compound & space group & case & method & remark & result \\
\hline
*CH₃NH₂ → *CH₃ + *NH₂ on the Si-terminated (110) facet of Mo₅Si₃ & - & - & harmonic transition-state theory on rev-vdW-DF2 & this method missed its lab check on barriers; only an estimate, as no saddle converged & log10(kf/s⁻¹) at 200 °C -1.3; log10(kf/s⁻¹) at 300 °C 1.3; log10(kf/s⁻¹) at 400 °C 3.1; base-10 logarithm of the per-site reverse rate constant in s⁻¹ at 300 °C and unit coverages -8.4; log10 of the reactive sticking coefficient at 300 °C -6.5 \\
Ta & Im3̄m, no. 229 & Be solute & RPBE on r2SCAN geometries & the same calculation in r2SCAN missed its lab check on differences between solutes & Q_vac (equilibrium, from the most stable site) 3.35 eV \\
ZrClI₃ + HI → ZrI₄ + HCl protolysis transition state in the gas phase & - & via the spin-singlet route & ωB97X-D3(BJ) & - & r_Zr–Cl (breaking bond) 2.53 Å; Mayer bond index of the breaking Zr···Cl bond 0.68; r_H–I (breaking bond) 1.83 Å; Mayer bond index of the breaking H···I bond 0.53; r(Zr–I) for the bond being formed 2.94 Å; Mayer bond order of the developing zirconium–iodine bond 0.62 \\
interstitial Ag in amorphous Al₃O₃N & - & EF at midgap & r²SCAN & not checked against measurements; a learned potential made the glass & ground-state charge state 1 e \\